The etch step (*O)2SiF2 + F(g) → (*O)SiF3 + *O• (F• breaking the Si-O back bond, from the Si side; once the site has reacted with 1 HF) on amorphous SiO₂ with 4.1 F/nm² (initial first coordination shell of one Si: F at 1.56, 1.57 Å and O at 1.60, 1.60 Å, in-plane cell area 1.45 nm²) was studied in r²SCAN+rVV10 (remark: this method missed its lab check on barriers; no saddle was found; one patch of a glass that a learned potential made; one site of one small amorphous model; semilocal DFT tends to lower or remove radicals' barriers; the barrier from the intact adsorbed state is unknown; the surface is metastable, as it has a lower form), where its transition-state energy relative to the initial state of the path equals 0.00 eV. Within r²SCAN+rVV10, the etch step (*N)2(*NH)Si(CF3) + HCl(g) → (*N)2(*NH)SiCl + CHF3(g) (HCl replacing CF3) on NH₂/NH-terminated β-Si₃N₄(0001) (6.0 NH₂/nm², 6.0 NH/nm²) (in-plane cell area of 1.50 nm²) (remark: this method missed its lab check on barriers; a higher saddle may lie on the way; a proton is already shared or passed in the adsorbed state) is found to have an activation energy E_a with respect to the adsorbed reactant state of 2.99 eV. Within HSE06-D3(BJ)//r²SCAN+rVV10, the reaction Si-H* + Zr(NMe2)4 → Si-NMe2* + ZrH(NMe2)3 (ligand's swap with surface hydrogen) on dimerized silicon (100)-(2×1) with one Si–H bond per dimer atom (simulation cell of area 1.18 nm²) (remark: not checked against measurements) is found to have a reaction barrier with respect to the adsorbed initial state of 0.68 eV, a relative energy of the TS (separated reactants = 0) of -0.14 eV, a reverse activation energy relative to the adsorbed products of 0.67 eV and a maximum rise in energy from any state to a later one on the full reaction and desorption profile of 1.18 eV.